Calculated properties

According to r²SCAN+rVV10, triclinic C16H16O3 [P-1] has an electron occupation of the 2p subshell per carbon atom of 2.7, a normalized first moment of the occupied C 2p projected density of states about the VBM of -5.09 eV, an electron occupation of the 1s subshell per hydrogen atom of 0.6, a normalized first moment of the occupied H 1s projected density of states about the VBM of -5.62 eV, an electron occupation of the 2p subshell per oxygen atom of 4.2 and a normalized first moment of the occupied O 2p projected density of states about the VBM of -4.66 eV.

At the r²SCAN level, tetragonal TiNb2Ga4 intermetallic [I4/mmm] shows an average Bader charge of Ti of 1.29 e, an average Bader charge of Nb of 0.66 e and an average Bader charge of Ga of -0.65 e.

According to r²SCAN+rVV10, monoclinic barium calcium tin antimonide (Ba2CaSn2Sb4) [C2/m] has an average Bader charge of Ba of 1.30 e, an average Bader charge of Ca of 1.40 e, an average Bader charge of Sn of 0.10 e and an average Bader charge of Sb of -1.05 e.

According to r²SCAN, tetragonal manganese zirconium sulfide (Mn2ZrS4) [P4122] has a dE_g/dP of -57.4 meV/GPa, a computed dE_g/d ln V of 4.02 eV, a computed rate of change of the minimum vertical gap with the natural logarithm of volume of 3.99 eV, a slope of ln(magnetic moment) vs. ln(volume) of 0.25 and a bulk modulus of elasticity of 70.1 GPa.

At the r²SCAN+rVV10 level, trigonal sodium thallium calcium bromide (NaTlCaBr6) [P-31c] shows a ΔHf of -1.41 eV/atom.

According to r²SCAN, Y6NiIr5 [Cmmm] has a Fermi-level DOS including spin-orbit effects of 0.42 per eV per atom and an atomisation energy per atom including spin-orbit effects of 5.84 eV/atom.

At the r²SCAN+rVV10 level, TlIn5Br6 [C2/m] shows an electron effective mass of 0.29 m_e.

At the r²SCAN level, tetragonal iron silicide (Fe4Si) [I4/m] shows a magnetic polarization J of 2.01 T and a spin polarization P at the Fermi energy of -26 %.